compound, space group, system, theory, remark, result, observed
MoW2Ge2Si4, C2/m, -, PET-OMat-S (machine-learned potential), -, isotropic shear modulus μ (Hill approximation) 143.2 GPa; E_VRH 344.8 GPa; VRH Poisson's ratio 0.204; longitudinal sound velocity vl (polycrystalline) 6.409 km s⁻¹; vt (polycrystal) 3.910 km s⁻¹; Debye temperature from elastic constants 530.8 K, -
zirconium titanate, Pmn2_1, -, GGA-PBEsol, -, a-axis lattice constant 3.896 angstrom; b-axis length 6.241 angstrom; cell parameter along the c axis 9.274 angstrom; ρ 2.991 g/cm^3; mean nearest-neighbor separation 1.885 angstrom; minimum interatomic distance 1.792 angstrom, "ZrTiO4 (orthorhombic, Pbcn): density = 5.15 g/cm³ (theoretical density from unit cell)"
Ta2AsP, Imm2, -, GGA-PBE, -, lowest zone-centre optic mode frequency (negative when imaginary) 126.5 1/cm, -
Al5InTe3Se3, -, sheet, LDA, doubtful, E_vac − E_VBM 5.86 eV, -
calcium acetylide, Cmcm, -, GGA-PBEsol, doubtful: it includes the strain energy of another functional's geometry, E_f -0.04 eV per atom, CaC2 (I4/mmm): formation enthalpy = -14.2 kcal/mol (298 K)
NiPtSi2(100) surface, Pmn2_1, 7.0 Å thick, rVV10, -, E_vac − EF 5.01 eV, -
S-phase Al2CuMg, -, "Al(i)^× defect, 32-atom supercell", GGA-PBE, -, electronic DOS in a window of about ±0.4 eV centered on the Fermi energy 0.266 states/eV per atom, -
Al4GaSb5(11-20) surface, R3m, 8.7 Å thick, HSE06, -, electron affinity χ 3.95 eV, -
PdBa2O3(010) surface, Immm, 6.2 Å thick, GGA-PBE, -, E_vac − EF 3.25 eV, -
MgHfTiO5, C2/m, -, r²SCAN, doubtful: it includes the strain energy of another functional's geometry, E_f -3.47 eV per atom, -
NiPdGe2(110) surface, Pmm2, 9.7 Å thick, GGA-PBE, -, mean nearest-neighbor separation 2.453 angstrom; separation of the film's two opposite outermost atomic planes 7.350 angstrom; minimum interatomic distance 2.364 angstrom, -
Al6O, R-3m, "N(O) defect, on 1 of 4 sublattice sites", SCAN, doubtful, net spin magnetization integrated over the cell 0.176 Bohr magnetons; maximum spin magnetic moment on a single atom 0.027 Bohr magnetons, -